formula & space group & system & functional & remark & ΔE$_{f}$ [eV per atom] & lab value \\
\hline
CuAuSn8 & C222 & - & PET-OMat-S (machine-learned potential) & - & -0.04 & - \\
Ag3NbO4 & I-42m & - & HSE06 & - & -1.20 & - \\
tetragonal CaNiCoC$_{2}$ & #119 & - & PET-OMat-S (machine-learned potential) & - & 0.05 & - \\
LuAuTe2 & R-3m & - & r2SCAN & - & -0.74 & - \\
monoclinic SrGe$_{2}$Br$_{6}$ & #12 & - & rev-vdW-DF2 & - & -1.32 & - \\
orthorhombic Cs$_{3}$NaTe$_{4}$ & #71 & - & MS2 & doubtful: it includes the strain energy of another functional's geometry & -0.90 & - \\
cubic MoCu$_{3}$Se$_{4}$ & #215 & - & LDA & doubtful: it includes the strain energy of another functional's geometry & -0.21 & - \\
orthorhombic Pb$_{2}$Hg$_{3}$SeTe$_{4}$ & #71 & - & r2SCAN & - & -0.23 & - \\
UNi2P2O10 & P-1 & - & PBEsol & - & -2.09 & - \\
orthorhombic Ti$_{4}$Ru$_{3}$Cu & #69 & - & PBEsol & - & -0.56 & - \\
monoclinic Ga$_{4}$Ge$_{4}$Te$_{3}$S & #6 & - & PET-OMat-S+D3(BJ) (machine-learned potential) & - & -0.26 & - \\
monoclinic NbMo$_{2}$Pt$_{2}$Ga$_{6}$ & #8 & - & optB88-vdW & doubtful: it includes the strain energy of another functional's geometry & -0.16 & - \\
tetragonal Sr$_{2}$ZrRuO$_{6}$ & #87 & - & r2SCAN & - & -2.82 & - \\
hexagonal LaRhZn & #189 & - & MS2 & doubtful: it includes the strain energy of another functional's geometry & -0.60 & - \\
monoclinic AgCd$_{2}$InS$_{4}$ & #8 & - & r2SCAN & - & -0.66 & - \\
rhombohedral HfV$_{2}$CrC$_{4}$ & #160 & - & PBEsol & - & -0.43 & - \\
orthorhombic PbNiPt$_{2}$O$_{6}$ & #65 & - & r2SCAN & - & -0.81 & - \\
cubic ScIrCoSn & #216 & - & HSE06 & doubtful: it includes the strain energy of another functional's geometry & -0.83 & - \\
monoclinic Pd$_{7}$AuAl$_{8}$ & #8 & - & PET-OMat-S (machine-learned potential) & - & -0.70 & - \\
monoclinic FrRbK$_{2}$Cl$_{4}$ & #10 & - & rSCAN & - & -2.14 & - \\
monoclinic AgBr$_{4}$ & #12 & - & HSE06+D3(BJ) & doubtful: it includes the strain energy of another functional's geometry & -0.23 & - \\
cubic V$_{3}$Ag & #221 & - & PET-OMat-S (machine-learned potential) & - & 0.36 & - \\
orthorhombic VS$_{3}$ & #63 & - & r2SCAN+D3(BJ) & not the ground state; doubtful: a missing or small moment may come from starting with too little spin, or none & -0.79 & - \\
In2Ga2Te3O3 & Cm & - & rev-vdW-DF2 & - & -0.88 & - \\
As2Te3 & R-3c & - & r2SCAN & - & 0.14 & As2Te3 (C2/m): formation enthalpy = -9 kcal/mol (298 K) \\
monoclinic silicon diselenide & #14 & - & rev-vdW-DF2 & - & -0.40 & SiSe2 (phase not stated): formation enthalpy = -0.6136 eV/atom (single crystal, 298.15 K, fluorine combustion calorimetry) \\
BiSeBr & P63mc & - & PBEsol+D3 & - & -0.72 & - \\
orthorhombic TiPtSi$_{2}$ & #47 & - & BLYP & doubtful: it includes the strain energy of another functional's geometry & -0.28 & - \\
tetragonal Sr$_{6}$CSeCl$_{6}$ & #123 & - & GAM & - & -1.58 & - \\
MnAgK2Br6 & C2/m, No. 12 & magnetic ordering: ferromagnetic & r2SCAN & - & -1.41 & - \\
rhombohedral IrCo$_{2}$PdGa$_{4}$ & #166 & - & r2SCAN & - & -0.34 & - \\
orthorhombic ScMnSe$_{3}$ & #62 & - & PBEsol & - & -1.00 & - \\